Simulation summary

According to LAK on r²SCAN geometries, an O atom (bonded to 2 In, 1 Ga and 1 Zn at 1.86 to 2.51 Å) in amorphous InGaZnO₄ (a-InGaZnO₄) (defect-free, quenched sample 4) (remark: such values missed their lab check; a learned potential made the glass) has a quadrupole coupling C_Q of ¹⁷O of -2.77 MHz.